DFT results

Formula  Case  Method  Remark  Result
PH2 on the (0001) surface of ruthenium  -  optB88-vdW//rev-vdW-DF2  the same calculation in rev-vdW-DF2 missed its lab check  formation energy (against PH3(g) and H2(g)) -2.03 eV
Cl_O in amorphous Ga-Zn oxide (Ga:Zn = 1:1)  at an O site with original Ga–O bonds of 1.92 and 1.96 Å and Zn–O bonds of 2.00 and 2.21 Å, E_F at the CBM, referenced to ½Cl2 and ½O2  r2SCAN  a learned potential made the glass; not checked against measurements; one site in one model; the ion has left its site, so it's more like an interstitial near a neutral vacancy; includes a lasting rearrangement of the glass  formation energy (charge -1) 2.50 eV
HCO adsorbed on Mo(111)  -  optB88-vdW//rev-vdW-DF2  the same calculation in rev-vdW-DF2 missed its lab check  formation energy (against CH4(g), H2O(g) and H2(g)) 0.73 eV
an interstitial O2 molecule in amorphous In-Zn oxide (In:Zn = 5:1)  at a site beside a void where it rests at charge 0 as a triplet O2 molecule, with O bonded to no metal, and O bonded to no metal, Fermi level at the conduction band minimum, against O2 gas  HSE06 (relaxed in HSE06)  a learned potential made the glass; not checked against measurements, and a related check on crystals missed; without dispersion; one site in one model  formation energy (charge 0) 0.65 eV; formation energy (charge -1) 0.61 eV
Mo(NH)Cl5 adsorbed on the Mo/N-terminated (001) surface of β-Mo2N  -  optB88-vdW//rev-vdW-DF2  the same calculation in rev-vdW-DF2 missed its lab check; some starts fell apart, so it may be short-lived  formation energy (against Mo(s), HCl(g), NH3(g) and H2(g)) -6.00 eV
NH on the mixed silicon/titanium-terminated Ti5Si3 (0001) surface  -  r²SCAN+rVV10//rev-vdW-DF2  the same calculation in rev-vdW-DF2 missed its lab check; run without spin, with rev-vdW-DF2's change with spin added; the program warned about an electronic state  formation energy (against NH3(g) and H2(g)) -2.10 eV
CH3CH(CH3)NC(CH3)NC(CH2)CH3 adsorbed on Ni-terminated δ-Ni2Si(100) (axes b < a < c)  -  rev-vdW-DF2  this method missed its lab check  formation energy (against CH4(g), NH3(g) and H2(g)) 5.63 eV
O* on Rh(111) with 4.0 pre-adsorbed CHC* per nm²  1.01 nm² surface supercell  rev-vdW-DF2  this method missed its lab check on clean surfaces; the surface itself rearranges  formation energy (against H2O(g) and H2(g)) 0.49 eV; change in adsorption energy from the clean surface (positive if weaker) 0.28 eV
CC(O)C(O)O on the (111) surface of copper  -  optB88-vdW//rev-vdW-DF2  the same calculation in rev-vdW-DF2 missed its lab check  formation energy (against CH4(g), H2O(g) and H2(g)) 6.96 eV
Co(cyclo[CCHCHCHCH])Cp adsorbed on Al/Co-terminated CoAl(110)  -  optB88-vdW//rev-vdW-DF2  the same calculation in rev-vdW-DF2 missed its lab check  formation energy (against Co(s), CH4(g) and H2(g)) 10.04 eV
BO on the mixed aluminum/scandium-terminated Al3Sc (111) surface  -  r²SCAN+rVV10//rev-vdW-DF2  the same calculation in rev-vdW-DF2 missed its lab check  formation energy (against BH3(g), H2O(g) and H2(g)) -1.58 eV
a-InGaZnO (In:Ga:Zn = 1:2:1) with one O atom replaced by N  at an O site originally bonded to Ga at 1.84 Å, Zn at 1.88 Å, Ga at 1.88 Å, Fermi level at the conduction band minimum, against ½N2 and ½O2  HSE06 (relaxed in HSE06)  a learned potential made the glass; not checked against measurements, and a related check on crystals missed; one site in one model; may include the glass's own relaxation  formation energy (charge +1) 4.53 eV; formation energy (charge 0) 4.31 eV; formation energy (charge -1) 3.45 eV